Within rev-vdW-DF2, SiN(CH₃)₂* on Si-terminated PtSi(011) (setting with b < a < c) (remark: this method missed its lab check) is found to have a formation energy (against CH4(g), NH3(g), SiH4(g) and H2(g)) of 0.58 eV.
Within LDA, Sr-site-substituted SrTiO₃ in the perovskite structure (3 Ba per 4 f.u.) (lowest arrangement found, (110) film at -2% biaxial strain, space group Pmm2, pseudocubic axes a ≤ b) (remark: not checked against measurements; for one orientation of the dopants; the cell is polar, so this may be a frozen ferroelectric's response; omits the quantum motion that keeps real SrTiO3 non-polar; includes local shifts around the defects) is found to have an ionic polarization from formal charges of 14.5 μC/cm².
Within transition-state theory on rev-vdW-DF2//r2SCAN+rVV10, the reaction Si-H* + Ru(cymene)(chd) → Si-Ru(chd)(cymene·H)* (Ru(cymene)(chd) = (1,3-cyclohexadiene)(p-cymene)ruthenium) on Si(100)-(2×1), with one H on each dimer atom (1.18 nm² cell, gas at 10 Pa) (remark: this method missed its lab check on sticking probabilities; a higher saddle may lie on the way; a lower path may exist; crowded by its periodic images; the product can fall back, so it assumes a further step that takes 1 s; the product is barely a minimum; with estimated vibrations) is found to have a log10 of the net rate per site in s⁻¹, ignoring competing reactions (150 °C) of -17.8, a log10 of the net rate per site in s⁻¹, ignoring competing reactions (250 °C) of -17.2, a log10 of the net rate per site in s⁻¹, ignoring competing reactions (350 °C) of -16.7 and a log10 of the net rate per site in s⁻¹, ignoring competing reactions (450 °C) of -16.4.
Within TASK on r2SCAN geometries, the antiphase boundary on (110) in InAs in F-43m (after sliding sideways from the ideal structure, under 2% compressive biaxial strain in the plane, repeated every 30 Å) (remark: not checked against measurements) is found to have a calculated band gap narrowing of 0.276 eV, a valence band edge relative to the perfect crystal's of 0.217 eV and a conduction band edge relative to the perfect crystal's of -0.058 eV.
The reaction 1/2 Cl2(g) → Cl(surface) on clean Ru(0001) surface after uptake of 5.3 Cl atoms/nm² (0.76 nm² cell) was studied in r2SCAN+rVV10 (remark: this method missed its lab check), where its mean reaction energy (from zero up to this coverage) equals -2.86 eV and its mean reaction energy (from 4.0 per nm² up to this coverage) equals -2.93 eV.
Within r2SCAN ΔSCF on r2SCAN+rVV10 geometries, a B atom (bonded to 3 Cl, and to O of the surface) of intact adsorbed BCl3 on amorphous SiO2 with 4.1 OH per nm² (coverage 0.69 per nm²) (remark: its lab check passed, but had no case like this; one small patch, and a learned potential made the glass; the surface is metastable, as it has a lower form) is found to have a core-level B 1s binding energy (from the vacuum level of the adsorbate-free surface, calibrated to one measured line) of 199.11 eV.
A Ga atom (bonded to 4 O; 3.70 Å from the defect) at interstitial H (charge -1; as H on metal; nearest metals Zn at 1.7 Å, Zn at 1.7 Å, Ga at 2.8 Å, Zn at 3.4 Å and Ga at 3.5 Å) in amorphous InGaZnO4 was studied in r2SCAN (remark: such values missed their lab check; a learned potential made the glass; usually not the lowest form at this charge; includes a lasting rearrangement of the glass), where its quadrupole coupling C_Q of ⁷¹Ga equals 19.6 MHz and its field-gradient asymmetry η equals 0.60.
the dissociation of adsorbed CHCHO into adsorbed C₂H₂ and O on Mo(321) was studied in harmonic transition-state theory on r2SCAN+rVV10//rev-vdW-DF2 (remark: the same calculation in rev-vdW-DF2 missed its lab check on barriers), where its log10 of the forward rate constant in s⁻¹ (200 °C) equals 9.6, its log10 of the forward rate constant in s⁻¹ (300 °C) equals 10.2, its log10 of the forward rate constant in s⁻¹ (400 °C) equals 10.6 and its log10 of the backward rate constant in s⁻¹ (300 °C, per site at unit coverages) equals -7.7.
nickel impurity at the CSL Σ5 (210)[001] symmetric tilt boundary in fcc copper (one solute atom per 0.86 nm²) was studied in r2SCAN (remark: not checked against measurements), where its free-surface segregation energy from a substitutional site in bulk Cu (negative if bound) (solute at its most stable site on either fracture surface) equals 0.01 eV.
Li₂AuGe in F4̄3m (r2SCAN structure) was studied in HSE06, where its ballistic conductance per area (across the (001) plane) equals 0.683 ×10¹⁵ S/m², its ballistic conductance per area (across the (110) plane) equals 0.679 ×10¹⁵ S/m² and its ballistic conductance per area (across the (111) plane) equals 0.693 ×10¹⁵ S/m².
EtI adsorbed on Si0.5Ge0.5(100)-(2×1), with one H on each dimer atom (coverage 0.82 per nm², intact) was studied in HSE06-D3//r2SCAN+rVV10 (remark: not checked against measurements; one random arrangement of the alloy), where its adsorption energy (negative if bound) equals -0.47 eV.
The point defect Cu(Hf) in m-hafnium dioxide (in its lowest form at each charge) was studied in HSE06 (remark: not checked against measurements), where its lowest principal value of the elastic dipole (positive if it expands the crystal) (charge -3, Fermi level at the valence band top) equals 4.9 eV, its middle principal value of the elastic dipole (positive if it expands the crystal) (charge -3, Fermi level at the valence band top) equals 8.5 eV and its highest principal value of the elastic dipole (positive if it expands the crystal) (charge -3, Fermi level at the valence band top) equals 19.3 eV.
Within PBEsol on HSE06 geometries, a Vac(N)-Mg(Si) pair in β-trisilicon tetranitride in P6₃/m (charge -2, spin 1/2, on the N site with 3 Si at a mean 1.73 Å, about Cs symmetry, nucleus: N with 3 Si at 1.72 to 1.77 Å, 3.59 Å from the atom with the most spin, mean of 2 alike) is found to have an isotropic ¹⁴N hyperfine coupling a of 10.8 MHz, an axial ¹⁴N hyperfine coupling b (A∥ = a + 2b) of 0.84 MHz, a quadrupole coupling eQVzz/h of ¹⁴N of -2.13 MHz and a net spin on the atom (in its Voronoi cell) of 0.018 electrons.
Within RPBE//rev-vdW-DF2, the reaction CH3C(C)CH* → CH3CCH* + C* on Al/Ni-terminated NiAl(110) is found to have an activation barrier from the adsorbed reactant of 1.07 eV.
A Vac(O)-Al(Zr) pair in hafnium zirconate in Pc (polar orthorhombic phase, Hf and Zr in alternate (001) planes, charge +2, spin 1/2, on the O site with 2 Hf and 2 Zr at a mean 2.19 Å, about C1 symmetry, nucleus: Zr with 7 O at 2.04 to 2.29 Å, 3.69 Å from the atom with the most spin) was studied in DD-PBE0 on HSE06 geometries (remark: the isotropic part is numerically unsure by about 3 MHz; the isotropic part lacks core polarization), where its isotropic ⁹¹Zr hyperfine coupling a equals 3.29 MHz.
Within RPBE, AlN in P63mc (wurtzite structure, in uniaxial strain normal to (0001), lateral lattice held) (remark: not checked against measurements) is found to have an ideal strength in uniaxial strain (first peak of the true stress) of 34.3 GPa and an engineering tensile strain at the peak stress of 15 %.
the Mo adatom on Mo/Si-terminated A15 Mo3Si(211) (ideal cut, lowest-energy termination) was studied in r2SCAN (remark: not checked against measurements; this ideal face wouldn't be stable in equilibrium), where its Vineyard attempt frequency (along [01-1]) equals 5.0 THz and its magnitude of the saddle's imaginary frequency (along [01-1]) equals 1.3 THz.
rammelsbergite (nickel diarsenide) (r2SCAN structure, axes c < a < b) was studied in r2SCAN + Boltzmann transport with a constant relaxation time (remark: this method missed its lab check on Hall coefficients for a constant mean free path; the mean Hall coefficient's sign depends on the scattering that is assumed), where its ordinary weak-field Hall coefficient at 295 K (negative if electron-like) (field along a) equals 3.02 ×10⁻¹⁰ m³/C, its ordinary weak-field Hall coefficient at 295 K (negative if electron-like) (field along b) equals 1.81 ×10⁻¹⁰ m³/C, its ordinary weak-field Hall coefficient at 295 K (negative if electron-like) (field along c) equals -2.50 ×10⁻¹⁰ m³/C and its ordinary weak-field Hall coefficient at 295 K (negative if electron-like) (averaged over directions) equals 0.778 ×10⁻¹⁰ m³/C.
An O atom (bonded to 3 Ga; 2.64 Å from the defect) at an O vacancy (charge +2; the missing O was bonded to 3 In and 1 Ga; nearest metals Ga at 2.1 Å, In at 2.2 Å, In at 2.6 Å, In at 2.6 Å and Ga at 3.3 Å) in non-crystalline In-Ga oxide of metal composition In:Ga = 2:1 was studied in r2SCAN (remark: not checked against measurements; a learned potential made the glass; without the cell's charged background, about 0.2 eV higher per unit of positive charge; with the core hole its sign may differ), where its initial-state O 1s binding-energy shift (relative to its element's mean in the defect-free film) equals 0.13 eV and its initial-state O 1s binding-energy shift (relative to the same atom without the defect) equals 0.42 eV.
Within ωB97M-V//ωB97X-D3(BJ), the homogeneous gas reaction in which Ta(CH₃)₃Cl₂ and Si₂H₆ swap ligands to yield TaH(CH₃)₃Cl and SiH₃SiH₂Cl (remark: not checked against measurements) is found to have an activation enthalpy at 298 K (from separated reactants, singlet path) of 106.4 kJ/mol.
an extra Mo atom in amorphous GeSe2 (charge +3, Fermi level at mid-gap, mean over cells' lowest sites) was studied in r2SCAN+rVV10 on r2SCAN geometries (remark: not checked against measurements; a learned potential made the glass; the guest binds to a flaw of the glass in some cells; the glass settled further in some cells; charge or spin leaves the guest in some cells), where its solution energy (against bulk Mo) equals 2.16 eV and its solution energy (against a free Mo atom) equals -3.83 eV.
Within PBEsol on r2SCAN+rVV10 geometries, a free-standing (100) film of 6 cation layers cut from rutile (P42/mnm) TiO2 (2×2 cell, with 3 × (O replaced by NH) on each face per 54 Å² cell) (remark: not checked against measurements; these methods wrongly put other TiO2 phases below rutile) is found to have an energy relative to the bulk rutile (P42/mnm) phase and free NH3 and H2O at 0 K of 482.4 meV per cation.
The reaction Zn* + 2 Cl* + 2 CH4(g) → Zn vacancy + Zn(CH3)2(g) + 2 HCl(g) at a top Zn atom (originally bonded to 4 Cl) on δ-ZnCl₂ cut to expose its (100) plane (1.82 nm² cell) was studied in HSE06-D3(BJ)//r2SCAN+rVV10 (remark: r2SCAN+rVV10 missed its lab check on which materials etch), where its overall reaction energy per atom removed equals 5.69 eV.
the gas-phase dissociative ionization e⁻ + MgH(tBu) → MgH + tBu⁺ + 2 e⁻ was studied in CCSD(T)//ωB97X-D3(BJ) (remark: not checked against measurements), where its thermochemical threshold energy at 0 K equals 8.94 eV.
Within PBE0-D3(BJ)/SMD//B3LYP-D4, the aqueous cleavage of the Sn-O bond of Sn(CH3)(OH)2-OSn(OH)2CH3 (a cluster model of a tin-oxo resist) by OH⁻ (3 further explicit waters, etchant at 1 mol/L, hydrolysis) (remark: this method missed its lab check; rough, as its top isn't a saddle; the metal has fewer neighbors than in many solids, so may react far more easily than its film; the metal may hold too few waters; ωB97M-V's barriers on metals are below measured ones; forms with a further bridge, which can be much lower, were left out) is found to have a Gibbs energy barrier at 25 °C (largest rise from the reactants or any minimum reached first) of 27.2 kJ/mol and a log10 of the Eyring rate per bond in s⁻¹ (25 °C, 1 mol/L of etchant) of 8.0.
Within PBE0-D3(BJ)//ωB97X-D3(BJ), e + MoOBr₃ → Br + MoOBr₂+ + 2e (dissociative ionization, gas phase) (remark: not checked against measurements) is found to have a thermochemical threshold energy at 0 K of 11.74 eV.
An O atom (bonded to 2 In, 1 Ga and 1 Zn at 1.87 to 2.54 Å) in amorphous In-Ga-Zn-O (In:Ga:Zn = 3:1:1) (defect-free, quenched sample 3) was studied in r2SCAN with semicore states (remark: such values missed their lab check; a learned potential made the glass), where its quadrupole coupling C_Q of ¹⁷O equals -2.65 MHz.
Within r2SCAN-D4//ωB97X-D3(BJ), the gas-phase oxidative addition Rh(MeCp) + SiH2Cl2 → RhH(SiHCl2)(MeCp) (remark: the same calculation in ωB97M-V missed its lab check on transition metals' reaction enthalpies) is found to have a reaction enthalpy at 298 K of -257.6 kJ/mol.
an isolated Li⁰–Mo⁰ atom pair (lowest electronic state found, relative to the separate atoms) was studied in scalar-relativistic MP2 (remark: not checked against measurements), where its interaction energy (0.1 Å apart) equals 8638.0 eV, its interaction energy (0.125 Å apart) equals 5963.0 eV, its interaction energy (0.15 Å apart) equals 4313.2 eV, its interaction energy (0.2 Å apart) equals 2514.4 eV, its interaction energy (0.25 Å apart) equals 1632.2 eV and its interaction energy (0.3 Å apart) equals 1124.4 eV.
Within r2SCAN+rVV10, a shorted capacitor of tetragonal (P4mm) BaTiO3 (001) between SrO-ended SrMoO3(001) electrodes (17 cation planes thick, ending in TiO2, cubic perovskite SrMoO3 strained to fit the film, abrupt single-domain model, planes counted from the interface that the polarization points away from) (remark: not checked against measurements) is found to have a density of states at the Fermi level in cation plane 13 of 0.40 per eV per cation, a density of states at the Fermi level in cation plane 14 of 0.0060 per eV per cation, a density of states at the Fermi level in cation plane 15 of 0.50 per eV per cation, a density of states at the Fermi level in cation plane 16 of 0.0055 per eV per cation and a density of states at the Fermi level in cation plane 17 of 0.20 per eV per cation.
Within HSE06 at r2SCAN's lattice, a Hᵢ-Be(Ga) pair in beta-gallia in C2/m (charge +1, at a 4-fold site of Ga, C1 symmetry, local vibrational mode: the 3rd highest of 3, mainly a stretch of O-Be) (remark: its lab check passed, but had no case like this; may lie within the host's longitudinal optical band) is found to have a harmonic wavenumber of 843 cm-1.
The etch step *AlBr2 + *Br → AlBr3(g) (the Al is an adatom, and takes Br from the terrace) on RuAl(110) with a terrace Br coverage of 4.0 nm⁻² (1.00 nm² cell) was studied in transition-state theory on rev-vdW-DF2//r2SCAN+rVV10 (remark: not checked against measurements; its electronic state is in doubt; r2SCAN+rVV10's magnetism here may be an artefact; the products lie above the transition state), where its log10 of the rate constant of crossing the barrier in s⁻¹ (25 °C) equals 10.2, its log10 of the rate constant of crossing the barrier in s⁻¹ (250 °C) equals 11.1 and its log10 of the rate constant of crossing the barrier in s⁻¹ (600 °C) equals 11.6.